Calculated properties

Within PBEsol, WAlN2 in P3m1 is found to have an electronic DOS in a window of about ±0.4 eV centered on the Fermi energy of 0.554 states/eV per atom.
molybdenum mononitride (MoN) in #194 (with -1% equibiaxial strain applied parallel to (0001)) was studied in PBE, where its electronic DOS in a window of about ±0.4 eV centered on the Fermi energy equals 0.438 states/eV per atom.
Ag substituting for Al in A15 Mo3Al in Pm-3n (1 in 8) was studied in MS2, where its electronic DOS in a window of about ±0.4 eV centered on the Fermi energy equals 0.463 states/eV per atom.
Within r2SCAN, Y$_{\mathrm{Zr}}$ in D023 zirconium trialuminide in #139 (Y doping level: 25%) is found to have an electronic DOS in a window of about ±0.4 eV centered on the Fermi energy of 0.266 states/eV per atom.